Calculated properties

Calculations on the reaction SbCl3(g) → SbCl2* + Cl* (dissociative adsorption) at the two atoms of one dimer (bare Ge and bare Ge) on Ge(001)-(2×1) with all other surface sites capped by H (surface supercell of 2.56 nm²) with RPBE//r²SCAN+rVV10 (remark: not checked against measurements) yield an adsorption energy of the reactant before it reacts (negative values mean binding) of 0.30 eV and an energy change on going from the separated reactants to the product of -0.98 eV. Calculations on the reaction Ta-O-H* + SiH(NMe2)3 → Ta-O-SiH(NMe2)2* + HNMe2 (next cycle's ligand exchange; following O-H* + TaCl5 → O-TaCl4* + HCl and then O-TaCl4* + H2O → O-TaCl3(OH)* + HCl and then O-TaCl3(OH)* + H2O → O-TaCl2(OH)2* + HCl and then O-TaCl2(OH)2* + H2O → O-TaCl(OH)3* + HCl and then O-TaCl(OH)3* + H2O → O-Ta(OH)4* + HCl; the grafted Ta is bonded to one O and one OH of the surface) on α-cristobalite SiO$_2$(101) with a single-silanol density of 4.9 nm⁻² (simulation cell of area 1.63 nm²) with RPBE//r²SCAN+rVV10 (remark: not checked against measurements) yield a ΔE$_{ads}$ of the pre-reaction complex (negative when bound) of 0.16 eV, an energy of the separated products relative to the separated reactants of -0.66 eV, an E$_{rxn}$ at the preferred site among those considered (non-interacting reactants to non-interacting products) of -0.51 eV, an energy of reaction with all products still adsorbed, relative to the isolated reactants of -0.34 eV and a gaseous product desorption energy of -0.32 eV. Calculations on the etch step Cl2(g) → Cl (on a further Si) + Cl (on a further Si), with the surface's Si-Si and Si-Si parted, and Si-H formed (the first reaction of Cl2 near the Si-Si back bond of (*Si)SiCl3; once the site has reacted with 2 HCl) on Si(111), with one H on each top Si atom (1.15 nm² cell) with r²SCAN+rVV10 (remark: not checked against measurements) yield a ΔE$_{ads}$ before reaction (negative if bound) of -0.25 eV and an energy change from the separated reactants to the product of -0.84 eV. With rev-vdW-DF2//r²SCAN+rVV10, we obtain for the reaction N2H4(g) + C2H5* → N2H3* + C2H6(g) (exchange with a surface group; the molecule's H atom bonds to the surface group's C atom, and the rest of the molecule stays on the surface) at a surface Ga atom on GaN(0001) with H background coverage around the reaction site (fractional H surface coverage 0.75, Ga-H at a neighbouring site, slab supercell with 1.05 nm² surface area per side) (remark: not checked against measurements) an adsorption energy of the reactant before it reacts (negative values mean binding) of -1.73 eV, an overall reaction energy, from separated reactants to separated products of -0.64 eV, an E(adsorbed products) − E(separated reactants), before desorption of -0.64 eV and a product desorption energy of 0.00 eV. With HSE06-D3(BJ)//r²SCAN+rVV10 with a ωB97M-V cluster correction, we obtain for the reaction N-H* + AlBr3 → N-AlBr2* + HBr (first ligand exchange) on (0001) surface of β-Si$_3$N$_4$ covered with NH$_2$ (6.0 nm⁻²) and NH (6.0 nm⁻²) (simulation cell of area 1.50 nm²) (remark: not checked against measurements) a ΔE$_{ads}$ of the pre-reaction complex (negative when bound) of -2.50 eV, an energy of the separated products relative to the separated reactants of -0.76 eV, an energy of reaction with all products still adsorbed, relative to the isolated reactants of -1.15 eV and a gaseous product desorption energy of 0.39 eV. Calculations on the ligand transfer F* + Hacac → acac* + HF, which hands acac to a top Sc atom (originally bonded to 6 F) on ScF3(100) at its sixfold site (1.62 nm² cell) with RPBE//r²SCAN+rVV10 (remark: not checked against measurements) yield a ΔE$_{ads}$ before reaction (negative if bound) of -0.73 eV, a net reaction energy including product desorption, relative to the separated reactants of -0.14 eV, an energy of the adsorbed products relative to the separated reactants, before desorption of 0.06 eV and an E$_{des}$ of the gaseous product of -0.20 eV. With HSE06-D3(BJ)//r²SCAN+rVV10, we obtain for the reaction O-GaEt2* + H2O → O-GaEt(OH)* + C2H6 (co-reactant's ligand exchange; following O-H* + GaEt3 → O-GaEt2* + C2H6; the grafted Ga is bonded to one O and one OH of the surface) on hydroxylated α-Al$_2$O$_3$(0001) surface bearing 15.3 bridging OH per nm² (simulation cell of area 1.37 nm²) (remark: not checked against measurements; includes a rearrangement of the surface) a ΔE$_{ads}$ of the pre-reaction complex (negative when bound) of -0.59 eV. With rev-vdW-DF2//r²SCAN+rVV10, we obtain for the reaction AsH2C(CH3)3(g) + Cl* → AsHC(CH3)3* + HCl(g) (exchange with a surface group; the molecule's H atom bonds to the surface group's Cl atom, and the rest of the molecule stays on the surface) at a surface Al atom on otherwise uncovered (110) surface of AlAs (H adsorbed on a neighbouring As atom, 1.36 nm² slab cell) (remark: not checked against measurements) an adsorption energy of the reactant before it reacts (negative values mean binding) of -1.04 eV and an overall reaction energy, from separated reactants to separated products of 1.20 eV. With r²SCAN+rVV10, we obtain for the reaction SbH3(g) → SbH2* + H* (dissociative adsorption; SbH2 goes to the In atom and H to the P atom) at the two atoms of one dimer (bare In and bare P) on InP(001)-2×4 mixed-dimer surface, clean (simulation cell of area 2.77 nm²) (remark: not checked against measurements) a ΔE$_{ads}$ of the pre-reaction complex (negative when bound) of -0.54 eV and a relative energy of the product (non-interacting reactants taken as zero) of -1.26 eV. With RPBE//r²SCAN+rVV10, we obtain for the etch step CH3F(g) → CH3 (on 1 As) + F (on 1 Ga) (CH3F breaking its C-F bond) on clean GaAs(110) surface (in-plane cell area of 1.35 nm²) (remark: not checked against measurements) a ΔE$_{ads}$ prior to reaction (< 0 when bound) of 0.06 eV and an E$_{rxn}$ (product minus isolated reactants) of -0.87 eV. Calculations on the etch step CH2F2(g) → CH2 (on 1 N) + 2 F (each on 1 Al), with the surface's Al-N formed, and Al-N parted (CH2F2 breaking its C-F bond) on clean AlN(10$\bar{1}$0) surface (in-plane cell area of 0.93 nm²) with RPBE//r²SCAN+rVV10 (remark: not checked against measurements; crowded by its periodic images) yield a ΔE$_{ads}$ prior to reaction (< 0 when bound) of -0.16 eV and an E$_{rxn}$ (product minus isolated reactants) of -4.73 eV. With rev-vdW-DF2//r²SCAN+rVV10, we obtain for the reaction O-H* + ZrCl4 → O-ZrCl3* + HCl (first ligand exchange) on amorphous InGaZnO$_4$ surface with 6.9 OH groups per square nanometer (simulation cell of area 1.16 nm²) (remark: not checked against measurements; includes a rearrangement of the surface; one patch of a glass that a learned potential made; other bonds change too) a ΔE$_{ads}$ of the pre-reaction complex (negative when bound) of -2.60 eV. Calculations on the reaction O-H* + Ta(NMe2)5 → O-Ta(NMe2)4* + HNMe2 (first ligand exchange) on hydroxylated wurtzite ZnO(0001), with 5.6 bridging OH per nm² (1.08 nm² cell) with HSE06-D3(BJ)//r²SCAN+rVV10 (remark: not checked against measurements; the polar slab has an unscreened field) yield an adsorption energy of the reactant before it reacts (negative values mean binding) of -1.65 eV, an overall reaction energy, from separated reactants to separated products of -0.50 eV, an energy change from the separated reactants to the separated products, at the energetically preferred site found of -2.75 eV, an E(adsorbed products) − E(separated reactants), before desorption of -1.39 eV and a product desorption energy of 0.89 eV. Calculations on the etch step SF6(g) → 2 F (each on 1 Si) + SF4 (on 1 Ge), where the SF4 is held only through its F, with no bond from its S to the surface (SF6 breaking its S-F bond) on bare Si0.5Ge0.5(100), with buckled dimers (p(2×2)) (1.22 nm² cell) with r²SCAN+rVV10 (remark: not checked against measurements; one random arrangement of the alloy) yield a ΔE$_{ads}$ prior to reaction (< 0 when bound) of -0.27 eV and an E$_{rxn}$ (product minus isolated reactants) of -4.86 eV. With r²SCAN+rVV10, we obtain for the reaction O-H* + InMe3 → O-InMe2* + CH4 (first ligand exchange) on rutile SnO$_2$(110), hydroxylated with 4.7 terminal OH/nm² and 4.7 bridging OH/nm² (surface supercell of 1.29 nm²) (remark: not checked against measurements; sensitive to the slab's thickness) an adsorption energy of the reactant before it reacts (negative values mean binding) of -0.89 eV. Calculations on the etch step *ZrBr + HBr(g) → *ZrBr-Br + H (on 1 O), where Br is shared with Zr (HBr splitting its H-Br bond; once the site has reacted with 1 HBr) on bare m-ZrO$_2$(001) (in-plane cell area of 1.07 nm²) with rev-vdW-DF2//r²SCAN+rVV10 (remark: not checked against measurements; the surface is metastable, as it has a lower form) yield a ΔE$_{ads}$ prior to reaction (< 0 when bound) of -0.43 eV and an E$_{rxn}$ (product minus isolated reactants) of -1.17 eV.